Simulation summary

DFT-r2SCAN run on SrPdAs in P63/mmc, (11-20) surface, 4.2 Å film finished: work function Φ = 3.89 eV
HSE12s+SOC run on Ca3Ag2 in P4/mbm, (100) surface, 4.0 Å film finished: work function Φ = 2.76 eV
DFT-PBEsol run on Pd2Au2Al in No. 139, (110) surface, 8.2 Å thick finished: work function Φ = 4.96 eV
DFT (LDA) run on NiCuAl2 in No. 225, (110) surface, 8.2 Å thick finished: work function Φ = 4.90 eV